Cd2SeTe (P3m1, no. 156), (11-20)-oriented surface, 9.1 Å film by revPBE (remark: doubtful: it includes the strain energy of another functional's geometry) -> surface energy γ 0.10 J/m^2
SbVSe4 (P-6m2, no. 187), point defect Cl_Se (next to 3 Sb), 25% Cl by PBE+D3(BJ) -> lattice parameter along the a axis 3.498 Å, unit-cell parameter c 12.76 Å, avg. dopant–NN distance (3 neighbors) 2.877 Å, relative change in mean atomic volume 1.107 %
Pt, (001)-oriented surface, 13.9 Å film by DFT (PBE) -> theoretical band gap E_g 0.00 eV; vs lab value: bulk Pt (Fm-3m): band gap 0 eV (a metal, no gap)
GaLiNa2As2 (Cmce, no. 64), point defect V_As[0] (site 2 of 2), 24-atom cell by DFT (PBE) -> mean outward displacement of first-shell atoms from the defect site -0.074 Å, maximum host-atom displacement Δr_max 0.164 Å
RuMg3C4 (Immm, no. 71), (100)-oriented surface, 8.5 Å film by PET-OMat-S (machine-learned potential) -> surface energy γ 1.11 J/m^2
GeSi5N8 (Pm, no. 6) by DFT (r2SCAN) -> theoretical largest energy gap near the Fermi level 4.621 eV, theoretical energy gap between occupied and unoccupied states 4.621 eV
W3TaS8 (Pmm2, no. 25), point defect Nb_W (site 3 of 3), 1 in 6 by PET-OMAD-S (machine-learned potential) (remark: doubtful: it includes the strain energy of another functional's geometry) -> substitution energy -0.91 eV
NbZrHfN3 (I4mm, no. 107) by PET-OMat-S (machine-learned potential) -> Hill shear modulus 125.6 GPa, aggregate Young's modulus Y (VRH) 324.6 GPa, elastic constant C11 446.5 GPa, elastic constant C12 242.8 GPa, elastic constant C13 114.6 GPa, elastic constant C33 513.6 GPa
HfFe2ZnO6 (R3, no. 146), point defect V_Zn[0], 40-atom cell by HSEsol -> theoretical largest energy gap near the Fermi level 1.731 eV, theoretical energy gap between occupied and unoccupied states 1.731 eV, net μ_spin per cell 2 μ_B, max. atomic spin moment m_s 3.978 μ_B
Al4GaP5 (Imm2, no. 44), (100)-oriented surface, 7.8 Å film by DFT (PBE) -> conduction band minimum below the vacuum level 4.25 eV
Ti3TaSi4 (Pmmm, no. 47) by DFT (PBEsol) -> bulk modulus 151 GPa
MgLaSi (I4_1md, no. 109), (110)-oriented surface, 7.7 Å film by DFT (PBEsol) (remark: doubtful: it includes the strain energy of another functional's geometry) -> surface energy γ 1.05 J/m^2